Calculated properties

[GGA-PBEsol] wurtzite Si0.5Ge0.5 (P63mc, no. 186), (10-10) facet, slab thickness 10.1 Å, H-passivated: electron affinity = 3.64 eV
[GGA-PBE] Ge1 Si5 (Imm2, no. 44), (100) facet, slab thickness 7.8 Å, H-passivated: electron affinity = 3.34 eV
[GGA-PBEsol] Mo3 Se5 Te1, 2D slab (remark: doubtful): electron affinity = 3.66 eV
[SCAN] Mg2AsCl (R3m), (11-20) surface, 6.5 Å film: electron affinity = 3.77 eV
[HSE06@PBE] K1 S2 Y1 (R-3m, no. 166), (11-20) facet, film 8.1 angstroms in thickness: electron affinity = 1.72 eV
[GGA-PBEsol] ordered Sc0.6Al0.4N (Immm, no. 71), (010) facet, film 8.8 angstroms in thickness: electron affinity = 3.17 eV
[HSE06@PBE] ordered Ge0.5Si0.5O2 (P21, no. 4), (001) facet, film 7.0 angstroms in thickness: electron affinity = 4.64 eV
[HSE06@PBE] Al1 B1 N2 (P3m1, no. 156), (11-20) facet, film 12.8 angstroms in thickness: electron affinity = 2.27 eV